Task: estimate the DFT (LDA) result for the (100) facet of ordered Mg0.2Zn0.8O [C2/m, monoclinic] (d_slab = 17.4 Å).
Answer: VBM depth below vacuum 5.04 eV

Task: estimate the DFT-PBEsol result for Cd2TiSnO6 [R3, rhombohedral].
Answer: cell volume per atom 12.4 Å³ per atom

Task: estimate the rev-vdW-DF2 result for ordered W0.25Mo0.75Te0.25SSe0.75 [Pm, monoclinic] (remark: doubtful).
Answer: average electron effective mass 0.67 m₀

Task: estimate the DFT (LDA) result for the (001) facet of ZnSb2 [Pa-3, cubic] (d_slab = 6.6 Å) (remark: doubtful).
Answer: density of states N(E) averaged over approximately E_F ± 0.2 eV 0.306 states/eV per atom

Task: estimate the DFT-HSE06 result for CdZnGe2O6 [R3].
Answer: calculated bandgap 3.75 eV

Q: What does DFT-PBE give for the (010) surface of GaAlSe3 [Cc] (6.8 Å film)?
A: The electron affinity (EA) is 4.15 eV.

Q: What does DFT-PBEsol give for the (110) facet of CoAuAgGa [P4mm, tetragonal] (d_slab = 8.2 Å)?
A: The density of states N(E) averaged over approximately E_F ± 0.2 eV is 0.781 states/eV per atom.

Task: estimate the r²SCAN+D3(BJ)-ATM result for the (11-20) facet of Hg (mercury) [P6_3/mmc, hexagonal] (d_slab = 6.5 Å).
Answer: VBM depth below vacuum 4.79 eV

Task: estimate the DFT-r2SCAN result for a neutral aluminum-on-ruthenium antisite defect in RuNiAl2 [P4/mmm, tetragonal] (simulation box of 32 atoms).
Answer: density of states N(E) averaged over approximately E_F ± 0.4 eV 0.330 states/eV per atom

Q: What does PET-OMat-S (machine-learned potential) give for RhAuPb4 [I422]?
A: The E_f is -0.05 eV per atom.

In experiments on bulk Ga0.2In0.8Sb (alloy, F-43m), the band gap is 0.23 eV (polycrystal, 300 K, electrical and optical).
Task: estimate the DFT-r2SCAN result for the (11-20) surface of In4GaSb5 [R3m] (7.0 Å film).
Answer: calculated bandgap 0.48 eV

Task: estimate the DFT-HSE06 result for pyrite-type magnesium ditelluride [Pa-3, cubic].
Answer: calculated minimum direct band gap 1.869 eV